Simulation summary

Formula  Space group  Case  Method  Remark  Result
SbPOCl8  Pnma  pressure: 1.5 GPa  rVV10  without LO-TO splitting  maximum zone-center phonon frequency (no LO-TO splitting) 1085 cm^-1
LaCoGa6  P4/mmm  -  r²SCAN  -  cell parameter a 4.230 Å; unit-cell edge length c 8.008 Å; volumetric mass density 7.142 g/cm³; mean nearest-neighbour distance 2.554 Å
In3Al2PSb4  Cm  -  HSE  -  formation energy -0.27 eV atom⁻¹
ordered Cd0.25Mg0.5Zn0.25S  P3m1  P3m1-type order, 40% pairs of dissimilar atoms  r²SCAN  -  E_rel (reference: P3m1 ordering, 20% unlike pairs) 0.130 meV atom⁻¹